{"compound": "SrCa2Pd2", "space_group": "P4/mbm, No. 127", "system": "(100)-oriented surface, 3.9 Å thick", "method": "MACE-MPA-0 (machine-learned potential)", "surface energy [J/m2]": 0.56}
{"compound": "YNiIn2", "space_group": "Cmcm", "method": "LDA", "DOS within ~0.4 eV of EF [states/eV per atom]": 0.483}
{"compound": "YGe3", "space_group": "Cmcm, No. 63", "system": "(100)-oriented surface, 10.0 Å thick", "method": "PBEsol", "vacuum work function [eV]": 4.19}
{"compound": "Sc2PBi", "space_group": "R3m, No. 160", "system": "(11-20)-oriented surface, 5.6 Å thick", "method": "MS0", "remark": "doubtful: it includes the strain energy of another functional's geometry", "surface energy [J/m2]": 1.18}
{"compound": "Sr3ZrAl2O9", "space_group": "P-3m1, No. 164", "system": "neutral O monovacancy (next to 1 Al and 1 Zr), 45-atom simulation cell", "method": "PBEsol", "DOS within ~0.4 eV of EF [states/eV per atom]": 0.453}
{"compound": "Ta2NbWSi8", "space_group": "P2/m", "method": "SCAN", "DOS within ~0.4 eV of EF [states/eV per atom]": 0.253}
{"compound": "Ru2Al11Pb", "space_group": "P1, No. 1", "system": "distant pair", "method": "PBEsol", "remark": "doubtful: the average over energy may be far from the value at the Fermi level itself, and can even change the other way", "DOS within ~0.4 eV of EF [states/eV per atom]": 0.324}
{"compound": "CuTiGe", "space_group": "I4/mmm, No. 139", "system": "(100)-oriented surface, 10.8 Å thick", "method": "PBEsol", "surface energy [J/m2]": 2.29}
{"compound": "SrMoW5S8", "space_group": "P1, No. 1", "method": "MACE-MPA-0 (machine-learned potential)", "formation energy per atom [eV per atom]": -0.72}
{"compound": "LaAu2GaSi", "space_group": "P4/nmm, No. 129", "system": "neutral Si monovacancy, pure-element reservoirs, 40-atom supercell", "method": "r²SCAN+SOC", "ΔEf [eV]": 1.76}
{"compound": "ScF3", "space_group": "Pm-3m", "system": "Cl substituting for F, 1 in 24", "method": "HSE06", "lattice constant a [angstrom]": 4.021, "⟨d⟩ from the doped site to its 2 NNs [angstrom]": 2.443, "relative variation of the volume per atom [%]": -0.977}
{"compound": "zinc-blende HgSe", "space_group": "F-43m, No. 216", "system": "In dopant on a Hg site, 1/16 substitution", "method": "r²SCAN+rVV10", "calculated ε(lowest unoccupied) − ε(highest occupied) [eV]": 0.000}